DFT results

We ran r2SCAN+rVV10 on strontium(111) bonded to thorium dioxide (111) (fluorite type) (remark: this method failed a lab check: a work of adhesion's change between two substrates) and found that its contact angle θ is 59 deg.
When Ti(0001) on YB6(111) (calcium hexaboride structure) is calculated with r2SCAN+rVV10 (remark: this method failed its lab check), the contact angle θ is 56 deg.
When cadmium(0001) bonded to molybdenum dioxide (010) (tugarinovite type) is calculated with r2SCAN+rVV10 (remark: this method failed its lab check), the contact angle θ is 72 deg.
When antimony(0001) bonded to aluminum nitride (10−10) (wurtzite type) is calculated with r2SCAN+rVV10 (remark: this method failed its lab check), the contact angle θ is 42 deg.
We ran r2SCAN+rVV10 on TiN(001) on N-ended MoN(11−20) (δ-MoN structure) and found that its contact angle θ is 86 deg.
We ran r2SCAN+rVV10 on cadmium(0001) bonded to hafnium oxide (101) (tetragonal zirconia structure) (remark: this method failed a lab check: a work of adhesion's change between two substrates) and found that its contact angle θ is 95 deg.
When gold(001) bonded to titanium disilicide (001) (C49 structure) is calculated with r2SCAN+rVV10, the contact angle θ is 0 deg.
We ran r2SCAN+rVV10 on gold(111) bonded to lanthanum hexaboride (111) (calcium hexaboride type) and found that its contact angle θ is 66 deg.